{"formula": "(100)-oriented Cu3Pd surface", "sg": "I4/mmm, tetragonal", "case": "d_slab = 3.7 Å", "xc": "PBEsol", "remark": "doubtful: the k-mesh, or the interpolation on it, may be too coarse", "near-Fermi-level density of states (DOS, window half-width ≈ 0.2 eV) [states/eV per atom]": 0.485}
{"formula": "(010)-oriented RhSrZn surface", "sg": "Pnma, orthorhombic", "case": "d_slab = 9.0 Å", "xc": "r2SCAN", "near-Fermi-level density of states (DOS, window half-width ≈ 0.2 eV) [states/eV per atom]": 0.402}